Compound; Symmetry; Case; Theory; Result
ThCr2Si2-type BaRu₂As₂; -; Zn on the As site, 25% Zn; DFT (LDA); density of states within about 0.4 eV of the Fermi level 0.554 states/eV per atom
cubic Co; Fm3̄m; Pb substitutional, 1 in 27; BLYP; "density of states within about 0.4 eV of the Fermi level 1.119 states/eV per atom; spin polarisation near the Fermi level -60.89 %; largest spin moment on one atom 1.646 μB"